Task: estimate the HSE06 ΔSCF on r²SCAN+rVV10 geometries result for a C atom (in a molecule with no bond to the surface; bonded to N and 2 C; C-N 1.37 Å, C-C 1.40 to 1.41 Å) of intact adsorbed benzotriazole on SiO₂(101) (α-cristobalite, single SiOH: 4.9 nm⁻²) (coverage 0.61 per nm²) (remark: its lab check passed, but had no case like this).
Answer: core-level C 1s binding energy (from the vacuum level of the adsorbate-free surface, calibrated to one measured line) 291.42 eV